{"compound": "film of tantalum nitride (10-10) [P-6m2] on trigonal tellurium(10-10), coincidence cell 2", "method": "r2SCAN+rVV10 with HSE06 band edges", "remark": "this method failed a lab check: a barrier's change between two metals on one substrate", "electron barrier [eV]": 0.506, "hole barrier [eV]": -0.0941}
{"compound": "orthorhombic calcium orthostannate (010) with a monoclinic CuAl(11-2) overlayer", "method": "r2SCAN+rVV10", "remark": "this method failed a lab check: work of separation", "work of separation [J/m²]": 2.18}
{"compound": "film of hexagonal Pm(0001) on hexagonal beryllium oxide (11-20)", "method": "r2SCAN+rVV10 with HSE06 band edges", "remark": "this method failed a lab check: a barrier's change between two metals on one substrate; 4f levels left out", "electron barrier [eV]": 4.20, "hole barrier [eV]": 5.39}
{"compound": "hexagonal magnesium(0001) with a hexagonal hafnium diboride (0001) overlayer", "method": "r2SCAN+rVV10", "work of separation [J/m²]": 4.20, "shortest distance across [Å]": 2.49, "contact potential [eV]": 2.36}
{"compound": "hexagonal molybdenum ditelluride (0001) on cubic gallium antimonide (110)", "method": "r2SCAN+rVV10 with HSE06 band edges", "valence offset (film less substrate) [eV]": -0.507, "conduction offset (film less substrate) [eV]": 0.0874}
{"compound": "orthorhombic barium titanate (010) on cubic titanium nickel tin (110)", "method": "r2SCAN+rVV10 with HSE06 band edges", "valence offset (film less substrate) [eV]": -3.39, "conduction offset (film less substrate) [eV]": -0.466}
{"compound": "tantalum(110)/corundum-type alumina(01−12) interface", "method": "r2SCAN+rVV10", "spacing [Å]": 2.05}
{"compound": "tetragonal niobium tetratelluride (100) with a rock-salt lanthanum bismuthide (100) overlayer", "method": "r2SCAN+rVV10", "work of separation [J/m²]": 0.734, "shortest distance across [Å]": 3.04, "contact potential [eV]": -1.07}
{"compound": "tetragonal zinc phosphide (001) on cubic gallium arsenide (100)", "method": "r2SCAN+rVV10 with HSE06 band edges", "valence offset (film less substrate) [eV]": 0.260, "conduction offset (film less substrate) [eV]": 0.125}
{"compound": "Ruddlesden-Popper Ca3Ti2O7(100) with a cubic carbon(100) overlayer, coincidence cell 2", "method": "r2SCAN+rVV10", "work of separation [J/m²]": 1.99, "shortest distance across [Å]": 1.29}
{"compound": "cubic lanthanum monosulfide (100) with an orthorhombic scandium digermanide (010) overlayer", "method": "r2SCAN+rVV10", "work of separation [J/m²]": 1.96, "shortest distance across [Å]": 3.08, "contact potential [eV]": 3.05}
{"compound": "tetragonal Zr5Te4(100) with an orthorhombic zirconium digermanide (010) overlayer, coincidence cell 3", "method": "r2SCAN+rVV10", "work of separation [J/m²]": 1.61, "shortest distance across [Å]": 2.79, "contact potential [eV]": 1.81}